DFT results

At the revPBE level, a sheet of NiSBr (+6% uniaxial strain along a shortest lattice vector, other dimensions held) shows an electronic DOS in a window of about ±0.2 eV centered on the Fermi energy of 0.723 states/eV per atom, an E(ε) − E(0) of 23.66 meV per atom and a uniaxial membrane stress (negative in compression) of 4.345 N/m.
At the DFT (PBE) level, TiWSe2 in No. 164 shows an electronic DOS in a window of about ±0.2 eV centered on the Fermi energy of 0.742 states/eV per atom and a Fermi velocity averaged over the Fermi surface of 3.824 10⁵ m/s.
According to DFT (PBEsol), TiSi2-type TiGe2 (uniaxially strained by +1.5% along [010]) has an electronic DOS in a window of about ±0.2 eV centered on the Fermi energy of 0.362 states/eV per atom, an E(ε) − E(0) of 2.597 meV per atom and a uniaxial tensile stress (negative in compression) of 3.643 GPa.
At the LAK level, V4CN3 in No. 65 shows an electronic DOS in a window of about ±0.2 eV centered on the Fermi energy of 0.728 states/eV per atom.
At the DFT-LDA level, HfTiTe4 in P-3m1 shows an electronic DOS in a window of about ±0.2 eV centered on the Fermi energy of 0.384 states/eV per atom.
At the r2SCAN+rVV10 level, TiPtS2Se2 in No. 164 (remark: doubtful) shows an electronic DOS in a window of about ±0.2 eV centered on the Fermi energy of 0.261 states/eV per atom.
At the DFT (PBE) level, TaN in No. 225 (same cell size and shape as ZrN) shows an electronic DOS in a window of about ±0.2 eV centered on the Fermi energy of 0.460 states/eV per atom, a Fermi velocity averaged over the Fermi surface of 8.752 10⁵ m/s, a modulus of rigidity (Hill average) of 59.85 GPa, an E_VRH of 161.9 GPa, an elastic modulus C11 of 351.6 GPa and an elastic modulus C12 of 99.63 GPa. In experiments on unstrained TaN (hexagonal), the Young's modulus is 590 GPa.
At the r2SCAN meta-GGA level, Mg4Bi2Se in No. 123 shows an electronic DOS in a window of about ±0.2 eV centered on the Fermi energy of 0.349 states/eV per atom.
At the DFT (PBEsol) level, an ultrathin sheet of Ta3SnS8 (remark: doubtful) shows an electronic DOS in a window of about ±0.2 eV centered on the Fermi energy of 0.451 states/eV per atom.
At the DFT (PBE) level, BaSrNb2O6 in Fm-3m shows an electronic DOS in a window of about ±0.2 eV centered on the Fermi energy of 0.238 states/eV per atom.
According to DFT (PBEsol), PrAu2Cd in No. 225 ((001) plane strained biaxially by +0.75%) (remark: not the ground state) has an electronic DOS in a window of about ±0.2 eV centered on the Fermi energy of 2.625 states/eV per atom, a Fermi velocity averaged over the Fermi surface of 1.399 10⁵ m/s, a spin polarisation near the Fermi level of 75.12 %, a maximum atom-resolved spin moment of 1.971 μB, an E(ε) − E(0) of -1.192 meV per atom and a mean biaxial stress (tension positive) of 0.550 GPa.
According to vdW-DF-cx, SnGe3 in No. 156 ((11-20) plane strained biaxially by +1%) has an electronic DOS in a window of about ±0.2 eV centered on the Fermi energy of 0.074 states/eV per atom, an E(ε) − E(0) of 1.978 meV per atom and a mean biaxial stress (tension positive) of 1.120 GPa.
According to rev-vdW-DF2, Ge2InGaTe5 in No. 156 ((0001) plane strained biaxially by +1.5%) (remark: doubtful) has an electronic DOS in a window of about ±0.2 eV centered on the Fermi energy of 0.329 states/eV per atom.
According to DFT (PBEsol), CoAg in No. 166 has an electronic DOS in a window of about ±0.2 eV centered on the Fermi energy of 1.134 states/eV per atom, a Fermi velocity averaged over the Fermi surface of 3.230 10⁵ m/s, a spin polarisation near the Fermi level of -73.95 % and a maximum atom-resolved spin moment of 1.747 μB.
According to DFT (PBEsol), NbC in No. 225 (same cell size and shape as ZrC) has an electronic DOS in a window of about ±0.2 eV centered on the Fermi energy of 0.429 states/eV per atom and a Fermi velocity averaged over the Fermi surface of 7.183 10⁵ m/s.
At the vdW-DF-cx level, Ag5CdSn2 in No. 25 (uniaxially strained by +2% along [100]) shows an electronic DOS in a window of about ±0.2 eV centered on the Fermi energy of 0.269 states/eV per atom, an E(ε) − E(0) of 1.883 meV per atom and a uniaxial tensile stress (negative in compression) of 1.196 GPa.
According to DFT (PBEsol), rhombohedral Sb in R-3m (+2.25% biaxial strain in the (0001) plane, other dimensions held) (remark: doubtful) has an electronic DOS in a window of about ±0.2 eV centered on the Fermi energy of 0.069 states/eV per atom.
According to DFT (PBEsol), TaAs in No. 189 has an electronic DOS in a window of about ±0.2 eV centered on the Fermi energy of 0.369 states/eV per atom, a modulus of rigidity (Hill average) of 41.87 GPa, an E_VRH of 114.5 GPa, an elastic modulus C11 of 176.0 GPa, an elastic modulus C12 of 136.0 GPa and an elastic modulus C13 of 107.5 GPa.
At the r2SCAN meta-GGA level, ZrTiSi2 in P21/m (-4.5% biaxial strain in the (100) plane) shows an electronic DOS in a window of about ±0.2 eV centered on the Fermi energy of 0.279 states/eV per atom.
According to DFT-LDA, IrPdNi2Si2Ge2 in No. 6 ((001) plane strained biaxially by -0.75%) has an electronic DOS in a window of about ±0.2 eV centered on the Fermi energy of 0.304 states/eV per atom.
According to DFT (PBE), Mn2CoCuSb2 in R3m has an electronic DOS in a window of about ±0.2 eV centered on the Fermi energy of 0.280 states/eV per atom, a spin polarisation near the Fermi level of 98.04 % and a maximum atom-resolved spin moment of 3.656 μB.
According to DFT-LDA, RuCoSi2 in P4/mmm (at 6 GPa) has an electronic DOS in a window of about ±0.2 eV centered on the Fermi energy of 0.447 states/eV per atom.
At the DFT-LDA level, AgCuPdSn in No. 216 shows an electronic DOS in a window of about ±0.2 eV centered on the Fermi energy of 0.311 states/eV per atom and a Fermi velocity averaged over the Fermi surface of 10.62 10⁵ m/s.
At the DFT (PBE) level, SnC in Fm-3m shows an electronic DOS in a window of about ±0.2 eV centered on the Fermi energy of 0.494 states/eV per atom, a Fermi velocity averaged over the Fermi surface of 6.567 10⁵ m/s, a modulus of rigidity (Hill average) of 86.11 GPa, an E_VRH of 207.8 GPa, an elastic modulus C11 of 212.5 GPa and an elastic modulus C12 of 70.77 GPa.